DFT results

Within r2SCAN, an In atom (bonded to 5 O; 2.57 Å from the defect) at interstitial H (charge +1; as a hydroxyl; nearest metals In at 2.5 Å, In at 2.6 Å, In at 2.6 Å, In at 2.8 Å and In at 3.1 Å) in a-In–Ga–Zn–O with cation ratio In:Ga:Zn = 10:1:1 (remark: not checked against measurements; a learned potential made the glass; includes a lasting rearrangement of the glass; without the cell's charged background, about 0.2 eV higher per unit of positive charge; with the core hole its sign may differ) is found to have a ΔE_B(In 1s, initial state) with respect to the pristine-film In average of 0.22 eV and an initial-state In 1s core-level binding energy shift relative to the same atom in the defect-free structure of 0.03 eV.
Within ωB97M-V/SMD//B3LYP-D4, the first transition state in the aqueous cleavage of the Zn-Te bond of Zn(OH)(H2O)2-TeH (a cluster model of ZnTe) by H3PO4 (3 further explicit waters, etchant at 1 mol/L, a path on which the metal first binds the new group; at this point: Zn-O forms) is found to have a Zn–Te(leaving group) Wiberg bond index of 0.45, an intrinsic atomic orbital partial charge on the central zinc atom of 1.43 e, a net atomic charge of the leaving Te from IAO population analysis of -0.60 e and a Zn-O Wiberg bond order (forming bond) of 0.04.
Mn_2 cluster on α-cristobalite SiO₂(101) functionalized with F at 4.9 per nm² (energetically preferred flat adsorption geometry) was studied in r²SCAN+rVV10, where its d_min(Mn-Mn) in the cluster equals 2.58 Å, its closest contact with a surface F atom equals 2.02 Å, its cluster charge by Bader (QTAIM) partitioning equals 1.18 e, its total Hirshfeld spin moment of the cluster equals 0.0 μB and its adhesion energy from a single-point free-cluster reference at the supported geometry (positive if bound) equals 0.77 eV.
Pb_Cd in wurtzite CdS (No. 186) was studied in DD-RSH-CAM, where its 0–0 transition energy for electron capture starting from charge state +1 equals 1.53 eV, its lattice relaxation energy for electron capture by the +1 charge state equals 0.48 eV, its mean phonon energy ħω for electron capture at q = +1 equals 34 meV, its Huang–Rhys factor S (lower bound, electron capture, q = +1) equals 14.0, its classical barrier for nonradiative electron capture in the +1 charge state equals 0.56 eV and its vertical emission energy for radiative electron capture by the +1 state equals 1.04 eV.
Mg on Al's site next to Zr on Al's site in alpha-Al2O3 (R-3c) (charge -1, spin 1/2, about C1 symmetry, nucleus: O with 3 Al at 1.82 to 1.94 Å and 1 Zr at 2.09 Å, 2.09 Å from the atom with the most spin) was studied in r²SCAN on HSE06 geometries (remark: in a test radical the isotropic part was over 25% off the all-electron value), where its isotropic part of the ¹⁷O hyperfine tensor equals -3.66 MHz and its ¹⁷O dipolar hyperfine coupling T (A∥ = a_iso + 2T) equals -5.21 MHz.
a molybdenum vacancy close to the a-HfO₂/ML-MoS₂ interface (3.0 Å into monolayer MoS₂ from interface 1, site bonded to 6 S) was studied in HISS (remark: one site in one model; a metastable level in HSE06; the carrier is trapped on other atoms nearby; not converged with the cell's size; the same calculation in HSE06 missed its lab check), where its E(-1/-2) − E_v, 1L-MoS₂ equals 1.55 eV.
Within LAK on r²SCAN geometries, a Ga atom (bonded to 5 O at 1.82 to 2.21 Å) in amorphous Ga₂O₃ (a-Ga₂O₃) (pristine structure from quench run 7) (remark: such values missed their lab check; a learned potential made the glass; the sign means little, as η is near 1) is found to have a C_Q (e²qQ/h) of ⁷¹Ga of 15.8 MHz.
Al(acac)(CH3) adsorbed on Al/Cu-terminated η2-CuAl(001) (axes b < c < a) (acac: acetylacetonate) was studied in rev-vdW-DF2, where its length of the longest Al-O bond within the adsorbed species equals 1.88 Å and its length of the longest C-O bond within the adsorbed species equals 1.50 Å.
A C atom (bonded to H, 2 C and Ru; one of 8 alike) of intact adsorbed RuCp2 on pristine monoclinic HfO₂(001) (θ = 0.95 nm⁻²) was studied in r²SCAN ΔSCF on r²SCAN+rVV10 geometries (remark: its lab check passed, but had no case like this; the surface is metastable, as it has a lower form; a bond of the surface opens), where its C 1s core-level binding energy (CLBE, from the surface's pre-adsorption vacuum level, aligned to one measured peak) equals 290.67 eV.
Within r2SCAN, O interstitial in amorphous In-Zn-O (In:Zn = 5:1) (at a site where it rests at charge 0 as a peroxide ion, with O bonded to In at 2.31 Å, In at 2.36 Å, In at 2.42 Å, and O bonded to Zn at 2.06 Å, In at 2.20 Å, In at 2.39 Å) (remark: a learned potential made the glass; not checked against measurements, and a related check on crystals missed; a single hole may be bound too weakly; one site in one model; a lower form of another sort isn't counted) is found to have an effective two-electron correlation energy (U_eff) of -0.56 eV.
Within LDA on PBEsol geometries, F atoms randomly occupying interstitial sites in Nb (No. 229) (concentration of 6.0 per 100 host sites) is found to have a Fermi-level DOS per atom of 1.1 states/(eV atom).
Within rev-vdW-DF2, the band of the antisymmetric deformation of CH3 bonded to Si (6 modes per cell) at the reacting site after the step O-H* + SiMe3(NMe2) → O-SiMe3* + HNMe2 on Ge(100)-(2×1), with one OH and one H on each dimer, and every OH on the same side of the row (1.3 nm² cell) (remark: not checked against measurements; the product may have lower forms) is found to have an infrared intensity I_⊥ (per cell, field perpendicular to the surface plane) of 5.9 km/mol.
Within r²SCAN+rVV10 on rev-vdW-DF2 geometries, an ordered monolayer of the carboxylic acid C12H24O3 (R-COOH → RCOO* + ½ H2, R = 11-hydroxyundecyl) on bare Pt(111) substrate (Γ = 4.28 molecules nm⁻², 2/cell) (remark: this kind of calculation missed its lab check; such changes were mostly too negative) is found to have a WF shift vs. uncoated substrate of -2.45 eV.
The reaction C2H5* → H* + C2H4(g) (β-hydride elimination; the group's β H atom goes to a surface As atom that is bonded to its site) at two atoms of one trimer (As-C2H5 and bare As) on otherwise clean GaAs(111)B-2×2 (in-plane supercell area 1.66 nm²) was studied in rev-vdW-DF2//r²SCAN+rVV10 (remark: not checked against measurements; other bonds change too; the surface rearranged as it relaxed), where its energy of reaction to the separated products equals 1.02 eV, its ΔE_rxn (adsorbed products, before desorption) equals 0.81 eV and its energy cost of desorbing the gaseous product from the surface equals 0.22 eV.
layered hexagonal (held flat) AlN with Ca on 16.7% of the cation sites and Hf on 16.7% of the cation sites (clamped to the wurtzite phase's (0001) plane at +2% biaxial strain, one quasi-random Al32Ca8Hf8N48 cell) was studied in LDA (remark: not checked against measurements), where its film energy relative to the wurtzite-type film equals 155.9 meV per formula unit.
Within harmonic transition-state theory on rev-vdW-DF2, H₂* → 2 H* on Al-terminated Al₃Ti(110) with 8.6 I atoms per nm² preadsorbed (slab cell with a surface area of 1.4 nm²) (remark: this method missed its lab check on clean surfaces' barriers; the surface itself rearranges; the layer rearranges into a lower form than its reference; the layer has a lower arrangement that the search missed; counts from the reactant's rearranged layer; the top may be too high, as its layer is in a higher form than the reactant's; the search may have missed a lower arrangement of the layer; may include a further rebuilding of the surface; a lower path may have been missed; DFT didn't follow the whole path) is found to have a base-10 logarithm of the forward reaction rate constant in s⁻¹ at 200 °C of -4.3, a base-10 logarithm of the forward reaction rate constant in s⁻¹ at 300 °C of -1.8 and a base-10 logarithm of the forward reaction rate constant in s⁻¹ at 400 °C of -0.1.
Within LDA, Ca-doped wurtzite ZnO with Ca on 25% of cation sites ((0001) film under -2% biaxial strain, one quasirandom Zn₃₆Ca₁₂O₄₈ supercell, lowest of the unconstrained polarization-reversal paths found, 48 f.u. reversed) (remark: not checked against measurements) is found to have a ΔE_sw (switching barrier) of 50.6 meV per formula unit.
Within r2SCAN, a Zn atom (with a share of the trapped electrons; neighbours O at 1.95, 2.03 and 2.05 Å; nearest metal Ga at 2.41 Å; 2.92 Å from the defect) at an O vacancy holding one H (charge -1; as H on metal; the missing O was bonded to 2 Ga and 2 Zn; nearest metals Zn at 1.3 Å, Ga at 1.9 Å, Ga at 2.4 Å, Zn at 2.5 Å and Zn at 2.9 Å) in a-In–Ga–Zn–O with cation ratio In:Ga:Zn = 1:1:4 (remark: not checked against measurements; a learned potential made the glass; metals trap two of the electrons, and in HSE06 such forms are almost never as stable as charge +1; without the cell's charged background, about 0.2 eV higher per unit of positive charge; with the core hole its sign may differ) is found to have a ΔE_B(Zn 1s, initial state) with respect to the pristine-film Zn average of 0.56 eV and an initial-state Zn 1s core-level binding energy shift relative to the same atom in the defect-free structure of 0.13 eV.
Within r²SCAN + transition-state theory with a kT/h prefactor, a regular bond between Si and O near the interface of HfO₂/SiO₂/Si(110) (1.0 Å into the amorphous SiO2 from interface 1, the upper (110) face of Si against SiO2, total charge 0, reaction: among the atoms of Si-O + H2O, a step that breaks O-H and forms O-H, O-Hf and Si-O) (remark: one path at one site in one model; a more direct path may be much lower; may include a change elsewhere in the stack; not checked against measurements) is found to have an order of magnitude, log10(k/s⁻¹), of the forward rate with zero-point vibrational energy correction at 125 °C of 5.5, an order of magnitude, log10(k/s⁻¹), of the forward rate with zero-point vibrational energy correction at 400 °C of 8.8, a log10 of the backward rate constant in s⁻¹, including ZPE correction, at 125 °C of 10.0 and a log10 of the backward rate constant in s⁻¹, including ZPE correction, at 400 °C of 11.4.
A Ga atom (bonded to 4 O at 1.83 to 1.95 Å) in amorphous Ga-Zn oxide (Ga:Zn = 2:1) (defect-free, quenched sample 8) was studied in r²SCAN with semicore states (remark: such values missed their lab check; a learned potential made the glass), where its C_Q (e²qQ/h) of ⁷¹Ga equals 28.2 MHz.
the reaction Rh(C2H4)2(acac)* → Rh(C2H4)2* + acac* on Rh(111) precovered with 1.3 acac per nm² (1.57 nm² cell, acac: acetylacetonate) was studied in optB88-vdW//rev-vdW-DF2 (remark: the same calculation in rev-vdW-DF2 missed its lab check on clean surfaces' barriers), where its activation energy from the adsorbed reactant equals 0.55 eV and its transition-state energy relative to that on the clean surface, both referenced to the gas phase equals 0.17 eV.
Within ωB97X-D3(BJ), the gas-phase ligand-exchange reaction ZrH₃Cl + SiH₄ → ZrH₄ + SiH₃Cl is found to have a d(Zr-Cl) for the reacting bond of reactant 1 of 2.31 Å, a Mayer bond index for the Zr-Cl bond that reacts in the first reactant of 1.12, a Zr Hirshfeld charge (first reactant) of 0.70 e, a length of the reacting Si–H bond in the second reactant of 1.48 Å, a Mayer bond order in reactant 2 of the Si–H bond involved in the reaction of 0.96 and a Hirshfeld charge at the Si center of the second reactant of 0.29 e.
Within harmonic transition-state theory on optB88-vdW//rev-vdW-DF2, AlH(CH₃)Cl* → AlH(CH₃)* + Cl* on the Al-terminated NiAl(100) surface (remark: the same calculation in rev-vdW-DF2 missed its lab check on barriers) is found to have a base-10 logarithm of the forward reaction rate constant in s⁻¹ at 200 °C of 11.4, a base-10 logarithm of the forward reaction rate constant in s⁻¹ at 300 °C of 11.7, a base-10 logarithm of the forward reaction rate constant in s⁻¹ at 400 °C of 11.9, a log10 of the site-normalized backward rate constant in s⁻¹ at unit coverages, 300 °C of 9.1 and a base-10 logarithm of the reactive sticking coefficient at 300 °C of 0.0.
Within PBE0-D3(BJ) on r²SCAN+rVV10 geometries, the reaction Sn-O + NH3 → Sn-NH2 + H-O of one molecule with one Sn-O bond in non-crystalline ZnSnO₃ (attack on Sn with 5 O ligands, at one bond of length 1.96 Å selected for a low TS, leaving O attached to 1 Sn and 2 Zn at 110° and 112° relative to the bond) (remark: a learned potential made the glass) is found to have a calculated band gap E_g at Γ of the pristine host (no molecule present) of 3.13 eV and a calculated Γ-point electronic gap of the cell in the initial state (molecule in place, not yet reacted) of 3.20 eV.